clean C54-TiSi₂(001), surface Ti atom (bonded to H and 8 Si; level with the adsorbate-free surface's top heavy atom) beside intact adsorbed SiH(NMe2)3, surface coverage 0.64 nm⁻² by r²SCAN ΔSCF on r²SCAN+rVV10 geometries (remark: its lab check passed, but had no case like this; the thin slab distorts; the surface is metastable, as it has a lower form) -> E_B(Ti 2p3/2) − E_B(substrate Ti 2p3/2) 0.47 eV, initial-state contribution to the substrate-referenced titanium 2p3/2 binding-energy shift 0.82 eV, final-state component of the Ti 2p3/2 CLS (referenced to the substrate line) -0.35 eV
TiN(111), with a full layer of NH in the places of the next N, B atom (bonded to 3 F, and to N of the surface) of intact adsorbed BF3, coverage 1.08 per nm² by PBEsol ΔSCF on r²SCAN+rVV10 geometries (remark: not checked against measurements; an idealized termination) -> work-function-corrected B 1s binding energy shift vs. B with 3 bonded F neighbours in BF₃ vapour (Φ of the adsorbate-free surface added) -7.02 eV
wurtzite-structure CdS (P6₃mc) with an Ga concentration of 1.2×10²¹ cm⁻³, i.e. 6.25% of the Cd replaced, periodic dopant array, charge state q = 0, cell fixed to the undoped r2SCAN+rVV10 lattice, no SOC by r2SCAN (remark: not checked against measurements) -> penetration of the Fermi level into the conduction band of the impurity-free host with as many electrons in a uniform positive background 1.357 eV
C on Si's site near the interface of nitrided SiO2 on the polar faces of 4H-SiC, C-face 4H-SiC(0001̄) with nitrided SiO₂, site bonded to 4 O in the amorphous SiO₂, 1.9 Å from interface 2 by HSE06 (remark: one site in one model; this method missed its lab check) -> vertical +2-to-+1 level measured from the valence band maximum of 4H-SiC 0.95 eV, Franck-Condon shift in the final state of the +2 → +1 charge transition 0.72 eV, mass-weighted distortion ΔQ (+2/+1) 1.4 amu^½ Å
amorphous In-Ga-Zn oxide (In:Ga:Zn = 2:3:1), O atom (bonded to 3 In and 1 Zn; 3.37 Å from the defect) at an O vacancy holding two H (charge 0; as two H on metals; the missing O was bonded to 1 In and 2 Ga; nearest metals In at 1.9 Å, Ga at 2.0 Å, Ga at 2.5 Å, Ga at 3.2 Å and Ga at 3.6 Å) by r2SCAN (remark: such values missed their lab check; a learned potential made the glass; includes a lasting rearrangement of the glass) -> ¹⁷O quadrupole coupling C_Q (eQV_zz/h) 2.90 MHz, asymmetry parameter η of the electric field gradient tensor 0.43
β-gallium oxide (space group C2/m), oxygen–hydrogen defect pair (Oᵢ–Hᵢ), spin-polarized, total moment 1 μB at charge state 0 and 0 μB at charge state -1, not the lowest-energy structure but a metastable one at charge state -1 by HSE06 (remark: one charge is never the lowest (negative U); the host also self-traps holes; such values missed their lab check) -> free-to-bound emission linewidth at 0 K (hole capture in charge state -1) 0.49 eV
Si(100)-(2×1) surface made up of H–Si–Si–OH dimers with all OH groups on one side of the row, band of the O-H stretch of OH bonded to Si (one mode per cell) at the reacting site after the step O-H* + O-MoO2Cl* → (O)2MoO2* + HCl (earlier: MoO2Cl2 binds at O-H and loses Cl as HCl), supercell cross-section 1.2 nm² by PBEsol (remark: not checked against measurements; the product may have lower forms) -> IR intensity per cell with the field normal to the surface 27 km/mol
amorphous In2O3, In atom (with a share of the trapped electrons; neighbours O at 2.14, 2.20, 2.20, 2.28 and 2.30 Å; nearest metal In at 3.14 Å; 2.22 Å from the defect) at an O vacancy (charge 0; the missing O was bonded to 4 In; nearest metals In at 2.0 Å, In at 2.2 Å, In at 2.5 Å, In at 2.5 Å and In at 3.4 Å) by r2SCAN (remark: such values missed their lab check, which had only other elements; a learned potential made the glass; it may ionize in a larger cell; the sign means little, as η is near 1) -> ¹¹⁵In quadrupole coupling C_Q (eQV_zz/h) -141 MHz, asymmetry parameter η of the electric field gradient tensor 0.93
hydroxylated bixbyite Y2O3(111), with 3.1 bridging OH per nm², reaction O-H* + SiH3(NiPr2) → O-SiH3* + HNiPr2 (first ligand exchange), 1.94 nm² cell by ωB97M-V//r²SCAN+rVV10 (remark: r2SCAN+rVV10 missed its lab check on barriers; a higher saddle may lie on the way) -> E_a from the adsorbed state 1.10 eV, E_TS − E(separated reactants) -0.26 eV, reverse activation energy from the adsorbed products 0.67 eV
polar orthorhombic (Pca21) HfO2 with Al on 3.12% of the cation sites and P on 3.12% of the cation sites, stress-free, one quasi-random Hf30AlPO64 cell by HSE06 (remark: not checked against measurements; a more distorted form of the stress-free polar phase is lower) -> Hill average of the bulk modulus, K_H 180 GPa, shear modulus G (VRH) 95 GPa
gaseous Hf(MeCp)(NMe2), name: (dimethylamido)(methylcyclopentadienyl)hafnium by G0W0@ωB97X-D3(BJ)//ωB97X-D3(BJ) (remark: not checked against measurements; a ground state's spin is unsure; spin-contaminated) -> BE of occupied level 19 (levels counted from the highest, degeneracies grouped) 21.4 eV, BE of occupied level 20 (levels counted from the highest, degeneracies grouped) 22.4 eV, BE of occupied level 21 (levels counted from the highest, degeneracies grouped) 22.4 eV, BE of occupied level 22 (levels counted from the highest, degeneracies grouped) 23.9 eV, BE of occupied level 23 (levels counted from the highest, degeneracies grouped) 26.7 eV, BE of occupied level 24 (levels counted from the highest, degeneracies grouped) 27.0 eV
InGaZnO₄ (IGZO) (space group P2/m), vacancy–tin defect pair (V(In)–Sn(Ga)), cation-ordered model, 6-fold O-coordinated In site, mean neighbour distance 2.19 Å, spin moment 2 μB at charge +2 and 1 μB at charge +1 by DD-r²SCAN (remark: the same atoms are lower as another defect) -> total mass-weighted distortion ΔQ (+2/+1) 3.06 amu^½ Å, ΔR_max between charge states +2 and +1 0.20 Å
the reaction MoH2Cp2* → MoH2(cyclo[CCHCHCHCH])(Cp)* + H* on Si-terminated tetragonal MoSi2(112) precovered with 3.6 N(CH3)2 per nm², 1.65 nm² cell by rev-vdW-DF2 (remark: this method missed its lab check on clean surfaces' barriers; it binds differently on the clean surface) -> coverage-induced shift of the transition-state energy from its clean-surface value, both relative to the gas phase 0.95 eV
arsenic vacancy near the interface of (110)-oriented In₀.₅Ga₀.₅As with Al₂O₃, 9.1 Å into the In0.5Ga0.5As from interface 2, the lower (110) face of In0.5Ga0.5As against Al2O3, at a site bonded to 2 Ga + 2 In, Fermi level at the VBM of In0.5Ga0.5As, against grey As by HSE06 (remark: one site in one model; the defect moves or rebonds away from this site; not checked against measurements) -> defect formation energy in charge state -3 5.79 eV
one Ti adatom on the Co(0001) surface biaxially compressed by 1.5% by transition-state theory on RPBE (remark: not checked against measurements; only a scale, as the barrier is under 3 kT) -> Γ_hop per path in the easiest direction at 400 °C 1.4e+11 s⁻¹
α-cristobalite SiO₂(101) surface with 4.9 single silanol groups/nm², reaction O-AlH2(NEtMe2)* + NH3 → O-AlH(NH2)(NEtMe2)* + H2 (co-reactant's ligand exchange; following O-H* + AlH3(NEtMe2) → O-AlH2(NEtMe2)* + H2; the grafted Al is bonded to one O of the surface), slab area 1.63 nm² per cell by HSE06-D3(BJ)//r²SCAN+rVV10 -> lowest unoccupied eigenvalue of the final-state slab (E_vac = 0, any gas-phase product removed) -0.65 eV
Ir (space group Fm-3m), O-S pair (O off-centre on a vacant Ir site and S off-centre on a vacant Ir site), 108-site supercell by RPBE on rescaled r²SCAN geometries (remark: not checked against measurements; may include binding to the vacancies beside the guests; the two sharing one site, which wasn't tried, may be lower; only an order of magnitude, with no vibrational entropy) -> equilibrium log₁₀[c_pair/(c_1 c_2)] in dilute solution at 100 °C (c_1 and c_2 for unpaired atoms, all concentrations per host atom) 11.6, equilibrium log₁₀[c_pair/(c_1 c_2)] in dilute solution at 400 °C (c_1 and c_2 for unpaired atoms, all concentrations per host atom) 6.5
(Sc, Cl) co-doped rutile TiO₂ with 1 Sc replacing Ti and 1 Cl replacing O in 16 formula units, most stable ordering identified (Cm), optimized at zero stress, undistorted rutile axes labeled so that a ≤ b by r²SCAN+rVV10 (remark: not checked against measurements; the rutile cell can't hold a distortion that may lower it; undoped rutile TiO2 comes out much too soft; includes local shifts around the defects) -> average polar displacement of Ti along a 0.069 Å, avg. Ti polar shift ∥ b 0.069 Å, mean Ti polar displacement along the c axis 0.009 Å
Zn_4 on hydroxylated α-Al₂O₃(0001) (15.3 bridging OH nm⁻²), lowest-energy structure found, unreacted with the surface by HSE06+D3(BJ)//r²SCAN+rVV10 (remark: the same calculation in r2SCAN+rVV10 missed its lab check) -> energy released per atom when isolated adatoms aggregate into the cluster (positive if exothermic) 0.11 eV, binding energy per atom relative to free atoms (positive = bound) 0.47 eV, energy to split into supported clusters of 2 and 2 atoms 0.35 eV
GaN (gallium nitride), phosphorus at an interstitial site, uncharged defect with 1 unpaired spin, mean over directions by HSE06 (partly with r²SCAN force constants) + T-matrix and Boltzmann transport (remark: the same calculation in r2SCAN missed its lab check; leaves out scattering by the defect's spin or reorientation; from a small supercell, whose images affect the defect strongly) -> lattice thermal conductivity at 300 K for a defect concentration of 1 × 10¹⁷ cm⁻³ 238 W m⁻¹ K⁻¹, phonon thermal conductivity at 300 K and a defect density of 1 × 10¹⁸ cm⁻³ 233 W m⁻¹ K⁻¹, lattice thermal conductivity at 300 K for a defect concentration of 1 × 10¹⁹ cm⁻³ 195 W m⁻¹ K⁻¹, lattice thermal conductivity at 300 K for a defect concentration of 1 × 10²⁰ cm⁻³ 102 W m⁻¹ K⁻¹, lattice part of the thermal conductivity at 300 K with 1 × 10²¹ defects per cm³ 36.4 W m⁻¹ K⁻¹
chlorinated monoclinic HfO2(-111), with 2.3 terminal Cl and 6.9 bridging Cl per nm², recoil ejection of O from the surface, kick along the outward normal to the O atom, which has 4 O-Hf bonds to the surface and lies 3.14 Å below the highest atom, 1.31 nm² cell at 0 K by HSE06 on r²SCAN geometries (remark: not checked against measurements) -> neutral O removal energy at frozen geometry 9.13 eV
elementary step CH₃CH₂I* → CH₃CHI* + H* on CH₃-covered Ru(0001) with 5.9 preadsorbed CH₃ per nm², cell cross-section 1.02 nm^2 by harmonic transition-state theory on optB88-vdW//rev-vdW-DF2 (remark: the same calculation in rev-vdW-DF2 missed its lab check on clean surfaces' barriers; an adsorbed state may be short-lived; the barrier may be too high, as the path starts above the reactants' lowest state) -> log10 of the reverse rate constant in s⁻¹ at 300 °C, per site at unit coverages 6.5
Ni solute atom at the Σ3 (112) symmetric tilt grain boundary about [11̄0] in fcc Rh, solute coverage of one atom per 0.71 nm² by r2SCAN (remark: only its sign was checked against measurements) -> free-surface minus interface segregation energy per solute atom (Rice-Wang, negative = embrittling), with the most stable site on either fracture surface -0.17 eV, change in work of separation per area, solute in the most favourable surface site on either side of the fracture -0.04 J/m^2
Hf₀.₅Zr₀.₅O₂ with the monoclinic P21/c structure and dual cation substitution by Al (9.38%) and V (9.38%), stress-free, Hf₁₃Zr₁₃Al₃V₃O₆₄ SQS supercell, one configuration by r²SCAN+rVV10 -> average effective coordination number of V 4.4, mean interatomic distance from V to its bonded neighbors 1.803 Å, average effective coordination number of O 2.9, mean interatomic distance from O to its bonded neighbors 2.042 Å
GaAs (gallium arsenide) (space group F4̄3m), Li interstitial at the perfect screw (0°) dislocation, Burgers vector 1/2⟨110⟩, line along ⟨110⟩, core structure: glide set, reconstructed with a double period, one defect per 16.0 Å of line by HSE06 on r²SCAN geometries (remark: the same calculation in r2SCAN missed its lab check in Si) -> binding energy to the dislocation (positive = attractive) at a Fermi level 0.17 eV above the VBM 0.50 eV, binding energy to the dislocation (positive = attractive) at a Fermi level 1.16 eV above the VBM 1.42 eV
crystalline SnF₄ (space group I4/mmm), etch reaction SnF4(s) + 2 NMe3(g) → SnF4(NMe3)2(g) by HSE06-D3(BJ)//r²SCAN+rVV10 (remark: only r2SCAN+rVV10 has a lab check's verdict) -> overall reaction energy, normalized per atom removed -0.93 eV
gaseous RhFCl, name: chlorofluororhodium by r²SCAN-D4//ωB97X-D3(BJ) (remark: not checked against measurements; this method's vertical and adiabatic electronic energies are in an impossible order, so at least one is poor) -> vertical ionization energy 10.03 eV
an intermediate of the gas-phase ligand exchange CuI + Al(C2H5)3 → Cu(C2H5) + Al(C2H5)2I, singlet, with both the old and the new bonds by ωB97M-V//ωB97X-D3(BJ) (remark: not checked against measurements) -> enthalpy at 298 K with respect to the infinitely separated reactants -137.8 kJ/mol
reaction Ni(CH3CH(CH2)CH3)(tmeda)Cl* → Ni(tmeda)Cl* + CH3CH(CH2)CH3* on Al-terminated NiAl(100), tmeda: tetramethylethylenediamine by rev-vdW-DF2 (remark: this method missed its lab check; no saddle, as the path falls straight to the products; further bonds break past the saddle) -> energy of the highest point on the proposed path relative to the adsorbed reactant 0.25 eV
Co diffusion along the Σ13 (510)[001] symmetric tilt grain boundary in fcc Cu by RPBE (remark: the same calculation in r2SCAN missed its lab check) -> Q along [001] (formation + migration) 0.38 eV, Q along [15̄0] (formation + migration) 1.32 eV, activation energy difference relative to bulk diffusion, along the easiest direction -1.46 eV, difference between grain-boundary and bulk activation energies plus segregation energy (lowest-barrier direction) -1.38 eV
amorphous Ga-Zn oxide (Ga:Zn = 5:1), Ga atom (bonded to 4 O; 3.48 Å from the defect) at an O vacancy with one H 3.9 Å away (charge +1; as H on metal; the missing O was bonded to 3 Ga; the metals nearest to the vacant site are Ga at 1.8 Å, Ga at 2.1 Å, Ga at 2.4 Å, Ga at 2.9 Å and Ga at 3.2 Å) by r2SCAN (remark: such values missed their lab check; a learned potential made the glass) -> ⁷¹Ga quadrupole coupling constant (C_Q) 12.5 MHz, asymmetry parameter η of the electric field gradient tensor 0.76
interstitial H near the interface of Si3N4 on the polar faces of Al0.25Ga0.75N, 0.1 Å into the amorphous Si3N4 from interface 2, the N face, (000-1), of Al0.25Ga0.75N against Si3N4, bonded to 1 N at charge +1, bonded to 1 Si at charge -1 by r2SCAN (remark: one site in one model; one charge is only metastable; the H stays a proton, with its electrons on the stack's own atoms; the same calculation in HSE06 missed its lab check) -> E(+1/0) − E_V, with E_V of Al₀.₂₅Ga₀.₇₅N 4.44 eV